DFT-r2SCAN gives MgMn3Ru3P4 [P-6m2] a Mn 3d electron count per atom (filled states) of 5.7, a manganese 3d band centre (filled states only, Fermi level at zero) of -2.83 eV, a Ru 4d electron count per atom (filled states) of 7.5, a ruthenium 4d band centre (filled states only, Fermi level at zero) of -3.15 eV, a P 3p electron count per atom (filled states) of 3.8 and a phosphorus 3p band centre (filled states only, Fermi level at zero) of -5.11 eV.

DFT-r2SCAN predicts that YMg2Ga [P4/mmm] has an Y 4d electron count per atom (filled states) of 2.6, an yttrium 4d band centre (filled states only, Fermi level at zero) of -1.44 eV, a Ga 4s electron count per atom (filled states) of 1.4, a gallium 4s band centre (filled states only, Fermi level at zero) of -5.91 eV, a Ga 4p electron count per atom (filled states) of 2.9 and a gallium 4p band centre (filled states only, Fermi level at zero) of -1.77 eV.

DFT-r2SCAN predicts that Ti2Ni [I4/mcm] has a Ti 3d electron count per atom (filled states) of 2.9, a titanium 3d band centre (filled states only, Fermi level at zero) of -1.40 eV, a Ni 3d electron count per atom (filled states) of 8.8 and a nickel 3d band centre (filled states only, Fermi level at zero) of -2.68 eV.

DFT-r2SCAN gives Y2Co2Sn [Cmmm] an Y 4d electron count per atom (filled states) of 2.1, an yttrium 4d band centre (filled states only, Fermi level at zero) of -2.12 eV, a Co 3d electron count per atom (filled states) of 7.8, a cobalt 3d band centre (filled states only, Fermi level at zero) of -2.26 eV, a Sn 5s electron count per atom (filled states) of 1.4 and a tin 5s band centre (filled states only, Fermi level at zero) of -7.53 eV.

DFT-r2SCAN predicts that PtZnSn [Pnma] has a Sn 5p electron count per atom (filled states) of 2.8 and a tin 5p band centre (filled states only, Fermi level at zero) of -3.69 eV.

DFT-r2SCAN gives Nd3BeCrS7 [P6_3] a Nd 5d electron count per atom (filled states) of 1.8, a Cr 3d electron count per atom (filled states) of 4.7, a DOS-weighted average of E − E_VBM over occupied Cr 3d states of -2.35 eV, a S 3p electron count per atom (filled states) of 4.7 and a DOS-weighted average of E − E_VBM over occupied S 3p states of -2.24 eV.

DFT-r2SCAN predicts that Hf5TiC6 [C2/m] has a Hf 5d electron count per atom (filled states) of 2.8, a Ti 3d electron count per atom (filled states) of 2.6, a titanium 3d band centre (filled states only, Fermi level at zero) of -2.72 eV, a C 2p electron count per atom (filled states) of 3.3 and a carbon 2p band centre (filled states only, Fermi level at zero) of -2.86 eV.

DFT-r2SCAN predicts that PdPtSn [P6_3/mmc] has a Pd 4d electron count per atom (filled states) of 9.4, a palladium 4d band centre (filled states only, Fermi level at zero) of -2.77 eV, a Pt 5d electron count per atom (filled states) of 9.1, a platinum 5d band centre (filled states only, Fermi level at zero) of -3.64 eV, a Sn 5s electron count per atom (filled states) of 1.4 and a tin 5s band centre (filled states only, Fermi level at zero) of -8.47 eV.

r2SCAN+rVV10 predicts that K2SrCeTe4 [P2/m] has a K 3p electron count per atom (filled states) of 6.0, a DOS-weighted average of E − E_VBM over occupied K 3p states of -13.42 eV, a Ce 5d electron count per atom (filled states) of 2.1, a Ce 4f electron count per atom (filled states) of 1.1, a DOS-weighted average of E − E_VBM over occupied Ce 4f states of -0.60 eV and a Te 5s electron count per atom (filled states) of 1.8.

DFT-r2SCAN gives Rh3BSb [P-1] a Rh 4d electron count per atom (filled states) of 8.3, a rhodium 4d band centre (filled states only, Fermi level at zero) of -2.87 eV, a B 2p electron count per atom (filled states) of 2.4, a boron 2p band centre (filled states only, Fermi level at zero) of -5.12 eV, a Sb 5s electron count per atom (filled states) of 1.5 and an antimony 5s band centre (filled states only, Fermi level at zero) of -10.50 eV.

DFT-r2SCAN predicts that Gd2RuO6 [C2/c] has an O 2p electron count per atom (filled states) of 4.8 and a DOS-weighted average of E − E_VBM over occupied O 2p states of -2.96 eV.

DFT-r2SCAN gives Ca2BiSbO6 [P21/m] a Sb 5p electron count per atom (filled states) of 1.1, a DOS-weighted average of E − E_VBM over occupied Sb 5p states of -5.85 eV, an O 2p electron count per atom (filled states) of 5.2 and a DOS-weighted average of E − E_VBM over occupied O 2p states of -3.57 eV.